We ran r2SCAN+rVV10 on Im-3m V(100) on P21/c ZrO2(110) (remark: this method failed a lab check: work of separation) and found that its work of separation per unit area is 2.21 J/m2. When Ni3S2(01-12) [R32]/GaAs(110) [F-43m] is calculated with r2SCAN+rVV10 (remark: this method failed a lab check: work of separation), the work of separation per unit area is 1.87 J/m2. When the Ba(110)/TaN-terminated Ta2N(11−21) interface is calculated with r2SCAN+rVV10, the interface separation energy is 1.64 J/m2, the work of adhesion (limited to the metal's work of cohesion) is 0.798 J/m2, the equilibrium wetting angle θeq is 0 degrees and the interfacial distance is 2.77 angstrom. When Fd-3m Si(110) on P-3m1 SrMg2As2(0001), fit 2 is calculated with r2SCAN+rVV10, the work of separation per unit area is 1.02 J/m2, the shortest interatomic distance across the interface is 2.46 angstrom and the interface dipole is 1.56 eV. We ran r2SCAN+rVV10 on Li(110) [Im-3m]/MnAs(10-10) [P63/mmc] and found that its work of separation per unit area is 1.89 J/m2, its shortest interatomic distance across the interface is 2.50 angstrom and its ΔΦ (Li relative to MnAs) is -1.61 eV. We ran r2SCAN+rVV10 on TaNi3(001) [Pmmn]/LiZn(111) [Fd-3m] and found that its work of separation per unit area is 2.48 J/m2, its shortest interatomic distance across the interface is 2.24 angstrom and its ΔΦ (TaNi3 relative to LiZn) is 1.98 eV. When Co2MnGa(100) [Fm-3m]/TmMg(100) [Pm-3m] is calculated with r2SCAN+rVV10, the work of separation per unit area is 3.99 J/m2, the shortest interatomic distance across the interface is 2.54 angstrom and the ΔΦ (Co2MnGa relative to TmMg) is 1.05 eV. We ran r2SCAN+rVV10 on ZrN(100) [Fm-3m]/HfC(100) [Fm-3m] and found that its work of separation per unit area is 4.28 J/m2, its shortest interatomic distance across the interface is 2.25 angstrom and its ΔΦ (ZrN relative to HfC) is -1.95 eV. When TaO2(110) [P42/mnm]/TaS3(10-1) [P21/m] is calculated with r2SCAN+rVV10, the work of separation per unit area is 0.545 J/m2, the shortest interatomic distance across the interface is 2.37 angstrom and the ΔΦ (TaO2 relative to TaS3) is -0.598 eV. When Ca(100) [Fm-3m]/Ta(110) [Im-3m] is calculated with r2SCAN+rVV10, the work of separation per unit area is 1.95 J/m2, the shortest interatomic distance across the interface is 3.06 angstrom and the ΔΦ (Ca relative to Ta) is -2.12 eV. We ran r2SCAN+rVV10 on Fm-3m Cs2ZrCl6(110) on P-62m NaO(10-10) and found that its work of separation per unit area is 0.837 J/m2, its shortest interatomic distance across the interface is 2.04 angstrom and its interface dipole is 2.12 eV. We ran r2SCAN+rVV10 on R-3m Sb(0001) on P-3m1 La2O3(0001) (remark: this method failed a lab check: work of separation) and found that its work of separation per unit area is 0.332 J/m2.